{"compound": "aluminum nitride", "system": "Cr atom occupying an Al lattice site (Cr_Al), spin state with total moment 4 μB for defect charge -1 and 5 μB for defect charge -2", "method": "DFT-r2SCAN", "configuration-coordinate difference ΔQ between the q = -1 and q = -2 equilibrium geometries [amu^½ Å]": 1.64, "maximum displacement of any atom between the q = -1 and q = -2 geometries [Å]": 0.22}
{"compound": "4H-SiC", "space_group": "P63mc", "system": "S on C's site next to interstitial N, on the hexagonal site of C, net spin 1 μB at charge 0 and 0 μB at charge -1, in a metastable form at charge 0", "method": "HISS", "remark": "one charge is never the lowest (negative U)", "configuration-coordinate difference ΔQ between the q = 0 and q = -1 equilibrium geometries [amu^½ Å]": 1.21, "maximum displacement of any atom between the q = 0 and q = -1 geometries [Å]": 0.10}